DFT results

formula	symmetry	case	expt.	method	remark	result
rhombohedral antimony tribromide (SbBr3)	R-3	two-dimensional structure, 2 layers	-	LDA	-	IP 7.1 eV
rhombohedral Ag1 Al4 Co2 Ru1	R-3m	-	-	PBEsol	-	unit-cell parameter a 4.172 Å; c 20.54 Å
Pt2Ni2SiGe3	Pm	Pb substituting for Pt (next to 5 Ge, 4 Ni and 1 Si), 1 in 8	-	r2SCAN	-	substitution energy E_sub 4.5 eV
cubic chromium (Cr)	Im-3m	(111)-oriented surface, 9.9 Å film	-	RPBE	doubtful	electronic DOS in a window of about ±0.2 eV centered on the Fermi energy 0.816 states/eV per atom
rock-salt cesium hydride	-	-	refractive index 1.28 (at 589 nm)	PBE	-	relative permittivity ε_r (electronic contribution, averaged over directions) 3.156; mean long-wavelength refractive index 1.777; optical birefringence (extraordinary minus ordinary) 0.000
orthorhombic Ge1 Si3 Sn2	Imm2	-	-	PBEsol	-	unit-cell parameter a 4.120 Å; unit-cell parameter b 4.134 Å; c 17.53 Å; ρ_calc 4.385 g/cm3; nearest-neighbor distance averaged over all atoms 2.497 Å; minimum pair distance r_min (H atoms omitted) 2.415 Å
rhombohedral Ba1 Bi1 Hf1 Sb1	R3m	(11-20)-oriented surface, 4.4 Å film	-	PBE	-	IP 4.0 eV
cubic Al1 Ge3 Ru4	Im-3m	-	-	PET-OMAD-S (machine-learned potential)	-	atomic volume 13 Å^3/atom
trigonal Al1 B1 N2	P3m1	(11-20)-oriented surface, 8.6 Å film	-	PBE0@PBE	-	theoretical E_g^dir 4.633 eV
rock-salt hafnium nitride	Fm-3m	(001)-oriented surface, 13.6 Å film	HfN (Fm-3m): work function 3.7 eV	PBE	-	workfunction 2.3 eV
Co2AgCu	P4mm	(110) surface, 7.6 Å film	-	PBE	-	net magnetization 0.9 μB per atom
triclinic Ca4 O5 S7 Zr4	P1	-	-	HSE06@PBE	-	theoretical band gap 3.3 eV
4H-Ag	P63/mmc	(0001) surface, 16.4 Å film	Ag (phase not stated): work function 4.26 eV (relatively uncertain value, photoemission)	PBEsol	-	workfunction 4.6 eV
nickel monoaluminide (NiAl)	-	(110)-oriented film, about 8 Å thick, with Ga for the outermost Al	-	PBE	-	electronic DOS in a window of about ±0.2 eV centered on the Fermi energy 0.542 states/eV per atom
monoclinic Os3 P8 Ru1	C2/m	-	-	PBEsol	-	electron effective mass 0.79 m₀
MnZnO3	R32	Pr substituting for Mn, 1 in 8	-	r2SCAN	-	cell spin magnetic moment 2 Bohr magnetons; largest local magnetic moment (spin contribution) 2.428 Bohr magnetons
Nb3Rh	Pm-3n	neutral Rh vacancy, 32-atom cell, Rh-rich	-	r2SCAN	doubtful: it includes the strain energy of another functional's geometry	formation enthalpy 4.7 eV
monoclinic Al2 Mg2 N8 Si3 Zn1	Pm	-	-	LDA	-	electron effective mass 0.44 m₀
cubic calcium hydride fluoride (CaHF)	F-43m	(110)-oriented surface, 9.7 Å film	-	HSE06@PBE	-	theoretical E_g^dir 5.279 eV
orthorhombic B4 C2 La1	Amm2	V_{C}[0] center, 28-atom cell	-	r2SCAN	-	electronic DOS in a window of about ±0.4 eV centered on the Fermi energy 0.131 states/eV per atom
tetragonal silicon disulfide	I-42d	(110)-oriented surface, 11.4 Å film	-	MACE-MPA-0 (machine-learned potential)	-	E_surf 0.5 J/m²
1T-PtSSe	-	-	-	LDA	doubtful	electronic DOS in a window of about ±0.2 eV centered on the Fermi energy 0.180 states/eV per atom
argutite (germanium dioxide)	-	(110)-oriented surface, 12.5 Å film	-	AM05	-	electron affinity (EA) 6.4 eV
hexagonal Hf1 N2 Zr1	P-6m2	-	-	PBEsol	-	unit-cell parameter a 3.142 Å; c 5.414 Å; ρ_calc 10.68 g/cm3; nearest-neighbor distance averaged over all atoms 2.257 Å; average bond length from Hf to its 6 closest atoms 2.250 Å
tetragonal PZT 50/50 (Pb2ZrTiO6)	P4mm	-	-	PBEsol	-	single-crystal elastic constant C44 29.55 GPa; isotropic Poisson ratio (VRH) 0.324; aggregate compressional wave velocity V_P 4.671 km/s; polycrystalline transverse sound velocity 2.384 km/s; θ_D^el 333.7 K
monoclinic Mo2 W3	C2/m	(110)-oriented surface, 12.6 Å film	-	PBE	-	workfunction 4.2 eV
trigonal Au1 Ni1 Pd1 Sn1	P3m1	(11-20)-oriented surface, 8.0 Å film	-	PBE	doubtful	electronic DOS in a window of about ±0.2 eV centered on the Fermi energy 0.532 states/eV per atom
cubic palladium monosilicide (PdSi)	P213	As_{Si} center, 1 in 16	-	r2SCAN	-	unit-cell parameter a 4.864 Å; average distance from the dopant site to its 13 nearest neighbors 2.863 Å; per-atom volume change ΔV/V_0 1.183 %
hcp lead	-	(10-10)-oriented surface, 12.0 Å film	Pb (Fm-3m): work function 4.2 eV	PBEsol	-	workfunction 3.8 eV
trigonal C1 Hf2 N2 Zr1	P3m1	Hf_{Zr}[0] center, 24-atom cell, from the pure elements	-	PBEsol	-	formation enthalpy -0.1 eV
hexagonal Ga2 S1 Te1	P-6m2	Ga_{i}[0] center, under +1.5% of biaxial strain in the (0001) plane (on the ordered crystal's own axes), 32-atom cell	-	PBE+D3(BJ)	-	displacement d_max of the most displaced host atom 0.242 Å
Sc8AlInN10	P-1	-	-	HSE06	-	theoretical band gap 1.6 eV